CaMn2As2 [P-3m1, #164], ε_biax = +1% in the (0001) plane; hybrid DFT (HSE06) (remark: not the ground state; without LO-TO splitting); ω_max(Γ): 215 cm^-1
GaB3Sb2As2 [Cm]; DFT (r2SCAN); crystal density: 5.702 g/cc; mean distance to the closest neighbouring atom: 2.193 Å; unit-cell edge length a: 12.22 Å; lattice parameter b: 3.679 Å; c-axis length: 6.514 Å; cell angle beta (conventional cell): 99.80 deg